Calculated properties

According to one-shot HSE06 on r2SCAN+rVV10 orbitals and geometries, a vacuum-separated ZrO2 (001) slab containing 6 cation planes and constructed from the tetragonal structure (space group P42/nmc) (Miller indices refer to a 3.6 × 3.6 × 5.2 Å cell, 1 O per 26 Å² cell on each surface replaced by 2 F each) (remark: not checked against measurements; the film left that phase as it relaxed, and what it became depends on the search) has an area-normalized excess energy ΔE/2A (average of both faces, relative to the crystal and free HF and H2O at 0 K) of -0.245 J/m^2, a relative energy (references: monoclinic P21/c bulk, free HF and free H2O, 0 K) of 30.6 meV per cation and an oxygen-to-fluorine substitution energy of the bare film per O replaced by 2 F (reactant HF, byproduct H2O, negative if favorable) of -2.443 eV. At the LDA on r2SCAN+rVV10 geometries level, a free-standing (111) film of 5 cation layers cut from polar orthorhombic (Pca21) Hf0.5Zr0.5O2 (polar axis c, Hf and Zr in alternate planes, 1×2 cell, with 3 × (F⁻ added on the positive face and O replaced by F on the negative face) per 91 Å² cell) (remark: not checked against measurements; includes the effect of the field from its faces' net charge) shows an area-normalized excess energy ΔE/2A (average of both faces, relative to the crystal and free HF and H2O at 0 K) of 0.791 J/m^2, a relative energy (references: monoclinic P21/c bulk, free HF and free H2O, 0 K) of 267.5 meV per cation and a formation energy per surface charge pair from the bare film and HF, with H2O as byproduct (negative values are favorable) of -3.018 eV. According to r2SCAN on r2SCAN+rVV10 geometries, a freestanding HfO2 membrane with (011) faces and 8 cation layers, derived from the polar oIII polymorph (Pca2_1) (c as the polar axis, 1 O removed from each side per 37 Å² cell, 2 Cl added for every O removed) (remark: not checked against measurements; includes the effect of the field from its faces' net charge; it may have no barrier to the lower form; only metastable) has an area-normalized excess energy ΔE/2A (average of both faces, relative to the crystal and free HCl and H2O at 0 K) of 0.880 J/m^2 and a relative energy (references: monoclinic P21/c bulk, free HCl and free H2O, 0 K) of 316.7 meV per cation.